Calculated properties

- LaNiPdGe₂ (I4̄m2, No. 119): DFT-r2SCAN volume-normalised absorption cross-section of a small spherical particle in water over 400–700 nm 20 μm²/μm³, volume-normalised absorption cross-section of a small spherical particle in water over 700–1350 nm 9.5 μm²/μm³